Simulation summary

low-density amorphous InGaZnO4 (5.24 g/cm³), Ga atom (bonded to 4 O; 3.51 Å from the defect) at interstitial H (charge -1; as H on metal; nearest metals Ga at 1.6 Å, Zn at 2.4 Å, Zn at 2.4 Å, Zn at 2.8 Å and In at 3.0 Å) by r²SCAN (remark: such values missed their lab check; a learned potential made the glass; usually not the lowest form at this charge) -> quadrupole coupling C_Q of ⁷¹Ga 23.2 MHz, field-gradient asymmetry η 0.77